Computed values

GGA-PBEsol gives Mg4Zn4S5Se3 (R3m, rhombohedral) (-1% biaxial strain in the (0001) plane) a lattice constant a of 3.913 Å, a unit-cell parameter c of 78.78 Å, a density ρ of 3.604 g/cm^3, a ⟨d_NN⟩ of 2.385 Å, a smallest first-neighbour distance of sulfur of 2.313 Å and a maximum first-shell bond length around sulfur of 2.447 Å. GGA-PBE predicts that AlInPAs (R3m, rhombohedral) (+1.6% biaxial strain in the (11-20) plane, other dimensions held) has a ⟨d_NN⟩ of 2.477 Å, a smallest first-neighbour distance of indium of 2.576 Å and a maximum first-shell bond length around indium of 2.708 Å.